{"formula": "BaMgAu2", "case": "(11-20) surface slab, film thickness ~14 Å, plane indexed on the ordered lattice, Cu replacing the outermost Au atoms", "xc": "DFT (PBEsol)", "work function [eV]": 3.10}
{"formula": "rhombohedral RuNi2Cu", "sg": "R3m, no. 160", "case": "(11-20) face, 5.1 Å thick layer", "xc": "BLYP", "work function [eV]": 3.95}
{"formula": "Sc2Co3Al", "sg": "P63/mmc", "case": "(10-10) surface, 4.3 Å film", "xc": "DFT (PBEsol)", "work function [eV]": 3.33}
{"formula": "HfTi2Al2", "case": "(100) surface slab, film thickness ~7 Å, plane indexed on the ordered lattice, Mg replacing the outermost Al atoms", "xc": "MS1", "remark": "doubtful", "work function [eV]": 3.71}
{"formula": "monoclinic Mg3ZnIn", "sg": "C2/m, no. 12", "case": "(100) face, 10.0 Å thick layer", "xc": "SCAN+rVV10", "work function [eV]": 3.61}
{"formula": "Zr3C", "case": "(11-20) surface slab, around 8 angstroms thick, outermost zirconium swapped out for tantalum", "xc": "vdW-DF3-opt2", "work function [eV]": 3.80}
{"formula": "Ca2ScO3", "case": "(001) surface slab, slab thickness ca. 10 Å, Miller indices {110} in the underlying cubic lattice, Mg substitution at the outermost Ca positions", "xc": "HLE17", "work function [eV]": 4.55}
{"formula": "monoclinic Ag3Al", "sg": "C2/m, no. 12", "case": "(100) face, 6.0 Å thick layer", "xc": "DFT-LDA", "work function [eV]": 4.68}
{"formula": "cubic ScZrZn2", "sg": "Fm-3m, no. 225", "case": "(110) face, 4.7 Å thick layer", "xc": "HSE06 hybrid DFT", "work function [eV]": 3.42}
{"formula": "orthorhombic CaGa2Al", "sg": "Pnma, no. 62", "case": "(001) face, 5.6 Å thick layer", "xc": "WC", "work function [eV]": 3.46}
{"formula": "YScGa", "case": "(100) surface slab, film thickness ~8 Å, plane indexed on the ordered lattice, In replacing the outermost Ga atoms", "xc": "DFT-LDA", "work function [eV]": 4.24}
{"formula": "ScInTe2", "case": "(10-10) surface slab, approximately 11 Å thick, indexed in the unit cell of the ordered structure", "xc": "DFT (PBEsol)", "work function [eV]": 3.77}
{"formula": "VIrGa", "case": "(10-10) surface slab, film thickness ~12 Å, plane indexed on the ordered lattice, Al replacing the outermost Ga atoms", "xc": "DFT (PBEsol)", "work function [eV]": 4.73}
{"formula": "hexagonal BaPd2Ge", "sg": "P6_3/mmc, no. 194", "case": "(11-20) face, 8.8 Å thick layer", "xc": "DFT (PBEsol)", "work function [eV]": 3.35}
{"formula": "tetragonal Hf2WSi2", "sg": "P4/mbm, no. 127", "case": "(100) face, 16.5 Å thick layer", "xc": "DFT (PBEsol)", "work function [eV]": 4.17}
{"formula": "LaAu3Al3", "sg": "Pmmn", "case": "(010) surface, 10.6 Å film", "xc": "r2SCAN meta-GGA", "work function [eV]": 4.17}
{"formula": "rhombohedral InGeTe", "sg": "R-3m, no. 166", "case": "isolated sheet, N = 2 layers", "xc": "optB86b-vdW", "remark": "doubtful", "work function [eV]": 5.01}
{"formula": "WTiO4", "case": "(110) film, about 7 Å thick ({100} on the underlying tetragonal axes)", "xc": "DFT (PBEsol)", "work function [eV]": 4.78}
{"formula": "Ta2W3", "case": "(001) surface slab, slab thickness ca. 8 Å, Miller indices {100} in the underlying cubic lattice, Nb substitution at the outermost W positions", "xc": "LDA+SOC", "work function [eV]": 4.09}
{"formula": "Ta3WRu2", "case": "(101) surface slab, slab thickness ca. 9 Å, Miller indices {310} in the underlying cubic lattice, Cu substitution at the outermost Ru positions", "xc": "HSE06 hybrid DFT", "work function [eV]": 4.59}
{"formula": "tetragonal Co2Pt", "sg": "I4/mmm, no. 139", "case": "(110) face, 7.4 Å thick layer", "xc": "HISS", "work function [eV]": 4.63}
{"formula": "NiAuIn2", "sg": "P-3m1", "case": "(11-20) surface, 4.2 Å film", "xc": "AM05", "work function [eV]": 4.04}
{"formula": "TaReSi", "sg": "P-62m", "case": "(10-10) surface, 17.8 Å film", "xc": "r2SCAN meta-GGA", "work function [eV]": 4.59}
{"formula": "orthorhombic YSc4Hf", "sg": "Amm2, no. 38", "case": "(110) face, 8.3 Å thick layer", "xc": "HSE06 hybrid DFT", "work function [eV]": 3.19}
{"formula": "monoclinic Fe13Si2", "sg": "C2/m, no. 12", "case": "(001) face, 14.0 Å thick layer", "xc": "r2SCAN meta-GGA", "work function [eV]": 3.90}
{"formula": "tetragonal Sc5Ru4In", "sg": "P4/mmm, no. 123", "case": "(110) face, 4.5 Å thick layer", "xc": "r2SCAN+D3(BJ)-ATM", "work function [eV]": 3.49}
{"formula": "tetragonal PtNi3Al4", "sg": "I4/mmm, no. 139", "case": "(100) face, 4.1 Å thick layer", "xc": "DFT (PBEsol)", "work function [eV]": 4.85}
{"formula": "MgNi", "sg": "P63/mmc", "case": "(10-10) surface, 12.9 Å film", "xc": "DFT (PBEsol)", "work function [eV]": 3.97}
{"formula": "orthorhombic La2Ni2Ga", "sg": "Cmmm, no. 65", "case": "(110) face, 11.3 Å thick layer", "xc": "HSEsol+SOC", "work function [eV]": 2.46}
{"formula": "TiTa2", "sg": "I4/mmm", "case": "(110) surface, 9.3 Å film", "xc": "DFT (PBEsol)", "work function [eV]": 4.81}
{"formula": "tetragonal TiNi2Al5", "sg": "I4/mmm, no. 139", "case": "(100) face, 9.8 Å thick layer", "xc": "HSE12s", "work function [eV]": 4.52}
{"formula": "orthorhombic MnCoGe", "case": "(001) face, 3.5 Å thick layer", "xc": "r2SCAN meta-GGA", "remark": "doubtful", "work function [eV]": 4.22}